First-principles data

diamond cubic Si, Ge_Si–Fe_i pair, charge +1, spin 3/2, about Cs symmetry, nucleus: Si with 3 Si at 2.35 Å and 1 Ge at 2.39 Å, 4.62 Å from the atom with the most spin by DFT-HSE06 (remark: the isotropic part lacks core polarization) => isotropic hyperfine constant a(²⁹Si) -2.91 MHz, anisotropic part b of the silicon-29 hyperfine interaction (where A∥ = a + 2b) -0.41 MHz